O in place of N at the 180° domain wall on (10-10) in wurtzite AlN, the zigzag inversion boundary IDB*, charge +1, one defect per 185 Å² of wall by r2SCAN+rVV10 → shortest bond of O (at its best place at the wall) 1.92 Å, Bader charge of O (at its best place at the wall) -1.79 e, shortest bond of O (in its preferred domain) 1.95 Å, Bader charge of O (in its preferred domain) -1.80 e